DFT results

| compound | space group | theory | result |
|---|---|---|---|
| monoclinic NaSmCoWO6 | P2_1, No. 4 | r2SCAN+U | maximum sphere-projected spin moment m_s without 4f moments 2.61 μB; energy of the most stable non-altermagnetic spin configuration with respect to the most stable altermagnetic one -3.1 meV per magnetic atom |
| tetragonal BaPr2MnS5 | I4/mcm, No. 140 | r²SCAN | maximum sphere-projected spin moment m_s without 4f moments 3.99 μB |